With r2SCAN+rVV10, we obtain for the etch step Cl(g) → Cl (on its neighbour Si), with none of the surface's bonds parted (the first reaction of Cl• near the Si-Si back bond of (*Si)2SiCl2; once the site has reacted with 1 HCl) on Si(100)-(2×1):H with one H on each dimer atom (cell area 1.18 nm²) (remark: a structure isn't fully relaxed; its electronic state is in doubt; the etchant has already bound at the start; the saddle may be that of another motion) a ΔE_ZPE for the forward barrier, taken from the beginning of the path of -0.02 eV.
With r2SCAN+rVV10, we obtain for the reaction O-SiH3* + N2O → O-SiH2(OH)* + N2 (oxidant's insertion; following O-H* + SiH3(NiPr2) → O-SiH3* + HNiPr2; the grafted Si is bonded to one O of the surface) on hydroxylated (101) surface of α-cristobalite SiO2, 4.9 OH nm⁻², all single silanols (surface supercell of 1.63 nm²) a zero-point energy correction to the activation energy from the adsorbed state of -0.12 eV, a zero-point correction to ETS, with the separated reactants as the zero of energy of -0.10 eV, a ZPE contribution to the adsorption energy of the precursor state before reaction of 0.02 eV and a zero-point correction to ΔE_rxn, from the separated reactants to the separated products of 0.03 eV.
Calculations on the etch step (*Si)2(*SiH)GeH + Cl2(g) → (*Si)2GeHCl + *SiHCl (Cl2 breaking the Ge-Si dimer bond) on Si0.5Ge0.5(100)-(2×1) with its dimer atoms each bearing one H (bonded neighbors of one Ge in the initial state: H (1.54 Å), Si (2.40 Å), Si (2.41 Å), Si (2.44 Å), lateral cell area 1.22 nm²) with r2SCAN+rVV10 (remark: one random arrangement of the alloy) yield a zero-point correction to the activation barrier from the adsorbed state of 0.00 eV, a ZPE(TS) − ZPE(separated reactants) of 0.00 eV, a zero-point energy contribution to the adsorption energy prior to reaction of 0.01 eV and a zero-point correction to ΔEr, infinitely separated reactants to product of 0.05 eV.